First-principles data

Within RPBE//r2SCAN+rVV10, the reaction N-H* + SiMe3(NHSiMe3) → N-SiMe3* + SiMe3(NH2) (first ligand exchange) on β-Si3N4(0001) with 6.0 NH2 and 6.0 NH per nm² (1.50 nm² cell) (remark: r2SCAN+rVV10 missed its lab check on barriers) is found to have an activation energy from the adsorbed state of 2.57 eV, an energy of the transition state above the separated reactants of 2.98 eV, a reverse activation energy from the adsorbed products of 2.43 eV and an overall reaction barrier, maximum energy rise from any state to a subsequent state, including product desorption of 2.98 eV.
The etch step (*O)3Si(OH) + HF(g) + NH3(g) → (*O)3SiF + H2O(g) + NH3(g) (HF replacing OH, with NH3 as the proton's relay) on OH-terminated a-SiO2, 4.1 OH/nm² (initial d(Si–O) = 1.59, 1.61, 1.64, 1.65 Å at one Si site, 1.45 nm² supercell) was studied in HSE06-D3(BJ)//r2SCAN+rVV10 (remark: r2SCAN+rVV10 missed its lab check on barriers; one patch of a glass that a learned potential made; one site of one small amorphous model; the saddle covers only part of the step; the surface is metastable, as it has a lower form), where its activation energy from the adsorbed state equals 1.19 eV, its ΔE_TS (relative to the separated reactants) equals -0.57 eV, its reverse activation energy from the adsorbed products equals 0.93 eV and its overall activation energy with desorption included, taken as the largest climb from any state to a later one equals 1.47 eV.
The etch step (*Si)2(*SiH)SiH + HF(g) → (*Si)2SiHF + *SiH2 (HF breaking the Si-Si dimer bond) on silicon (100)-(2×1) with a single hydrogen on each dimer atom (A = 1.18 nm² per surface cell) was studied in HSE06-D3(BJ)//r2SCAN+rVV10 (remark: r2SCAN+rVV10 missed its lab check on barriers), where its activation energy from the adsorbed state equals 1.61 eV, its ΔE_TS (relative to the separated reactants) equals 1.43 eV, its backward reaction barrier equals 2.51 eV and its overall energy barrier (largest energy rise from any state to any later state) equals 1.61 eV.
The reaction Ru(tmm)(CO)3 → Ru(tmm)(CO)2* + CO (Ru(tmm)(CO)3 = tricarbonyl(trimethylenemethane)ruthenium) on amorphous Al2O3 film surface with an areal OH density of 7.2/nm² (slab cell with a surface area of 1.11 nm²) was studied in optB88-vdW//r2SCAN+rVV10 (remark: r2SCAN+rVV10 missed its lab check on barriers; a lower path may exist; one patch of a glass that a learned potential made; the slab has a lower form), where its activation barrier from the adsorbed state equals 1.47 eV and its saddle-point energy relative to the isolated reactants equals 0.57 eV.
Within rev-vdW-DF2//r2SCAN+rVV10, the etch step F2(g) → F (on a further Si) + F (on its neighbour Si and a further Ge), with the surface's Si-Ge parted (the first reaction of F2 near the Si-Ge dimer bond of (*Ge)(*GeF)(*Si)SiF) on Si0.5Ge0.5(100)-(2×1), with one F on each dimer atom (at a site where one Si atom starts bonded to F at 1.59, Si at 2.36, Ge at 2.39, Ge at 2.47 Å, 1.22 nm² cell) (remark: r2SCAN+rVV10 missed its lab check on barriers; another bond may react more easily; one random arrangement of the alloy) is found to have an activation energy from the adsorbed state of 0.02 eV, a ΔE_TS (relative to the separated reactants) of -0.12 eV, a backward reaction barrier of 5.29 eV and an overall energy barrier (largest energy rise from any state to any later state) of 0.02 eV.
Within HSE06-D3(BJ)//r2SCAN+rVV10, the etch step *HfF5 + *O + HF(g) + H2O(g) → *HfF5-F + *O-H + H2O(g) (HF splitting its H-F bond over HfF5 and O, with H2O as the proton's relay) on fluorinated m-HfO2(-111) with 18.3 F/nm² (A = 1.31 nm² per surface cell) (remark: not checked against measurements; a barrierless path may exist; a higher saddle may lie on the way; other bonds change too; the saddle covers only a later part of the step; the saddle may be that of another motion; the surface is metastable, as it has a lower form) is found to have an E_TS − E_IS of 1.39 eV, a ΔE_TS (relative to the separated reactants) of -0.48 eV and an overall activation energy with desorption included, taken as the largest climb from any state to a later one of 2.14 eV.